{"formula": "AgNd3Se7Si", "sg": "P6_3, No. 173", "xc": "r2SCAN+rVV10", "remark": "4f moments left out", "magnetic moment [μB/atom]": 0.00}
{"formula": "C3Co2N6", "sg": "R-3c, No. 167", "xc": "HSE06, on the structure from r2SCAN", "electronic permittivity in HSE06": 7.93}
{"formula": "I5InSn2", "sg": "I4/mcm, No. 140", "xc": "r2SCAN+rVV10 with independent particles and HSE06's gap, where absorption reaches 1 per μm", "remark": "by direct transitions alone, 0.52 eV above the indirect gap", "photon energy at which absorption reaches 1 per μm [eV]": 2.35}
{"formula": "AsKMn2S", "sg": "I4mm, No. 107", "xc": "hybrid DFT (HSE06)", "calculated least direct gap [eV]": 1.89}
{"formula": "Ba2LiSbTe", "sg": "P-6m2, No. 187", "xc": "DFT (r2SCAN)", "electronic permittivity": 6.78}
{"formula": "PaS", "sg": "Fm-3m, No. 225", "xc": "DFT (r2SCAN)", "calculated band gap [eV]": 0.00}
{"formula": "hafnium monosilicide", "sg": "Cmcm, No. 63", "xc": "DFT (PBEsol)", "resistivity at 300 K of a square wire 8 nm wide [μΩ cm]": 33.1}
{"formula": "LiTiGeBO6", "sg": "P1", "xc": "DFT (r2SCAN)", "volume [Å³/atom]": 12.2}